Calculations on PtInSn intermetallic (Pmmn, #59) with GGA-PBEsol yield a lattice constant a of 4.533 Å, a lattice constant b of 4.541 Å, a lattice constant c of 12.75 Å, a density of 10.84 g/cm³, a mean distance to the nearest neighbour of 2.754 Å and a shortest distance between two atoms of 2.744 Å.
With GGA-PBEsol, we obtain for a Ge dopant on a N site (GeN) in w-aluminium nitride (under +2.4% of biaxial strain in the (0001) plane, 1 in 24) a lattice constant a of 3.189 Å, a lattice constant c of 4.996 Å, a mean distance from the doped site to its 4 nearest neighbours of 2.287 Å and a change in volume per atom of 1.840 %.